Al2 Ge1 Mn2 in P-3m1, no. 164 by BEEF-vdW → volume 15.1 Å³ per atom
L21 ZrRu<sub>2</sub>Sn by HSE06 hybrid DFT (remark: without LO-TO splitting) → highest zone-center phonon 224 cm⁻¹